First-principles data

Within r²SCAN, a single oxygen vacancy flanked by 2 N that substitute for 2 O, near the interface of amorphous Al2O3 on amorphous InGaZnO4 (1.2 Å from interface 1 on the amorphous Al2O3 side) (remark: one site in one model; includes a wider rearrangement of the stack; a lower structure may be missing; not checked against measurements) is found to have a passivation reaction energy (negative if exothermic) exchanging atoms with N2 molecules and O2 molecules (Fermi level at mid-gap of amorphous InGaZnO4) of 9.87 eV.
a vacant O site with 2 of the surrounding O atoms replaced by 2 N near the SiO2/InGaZnO4 interface (both amorphous, model 2) (3.2 Å from interface 1 on the amorphous InGaZnO4 side) was studied in HSE06 (remark: one site in one model; a nearby site is lower; a lower state of another sort isn't counted; a lower structure may be missing; the defect moves or rebonds away from this site; includes a wider rearrangement of the stack; an unsure charge correction; not checked against measurements), where its passivation reaction energy (negative if exothermic) exchanging atoms with N2 molecules and O2 molecules (Fermi level at mid-gap of amorphous InGaZnO4) equals 2.90 eV.